DFT results

Task: estimate the r2SCAN meta-GGA result for Cl at the fcc Au Σ5 (210)[001] symmetric tilt GB (solute on the Au site 1.3 Å away from the interface plane, boundary area of 0.76 nm² per solute atom) (remark: this method missed its lab check).
Answer: segregation energy ΔE_seg from a bulk Au substitutional site (negative if bound) -0.75 eV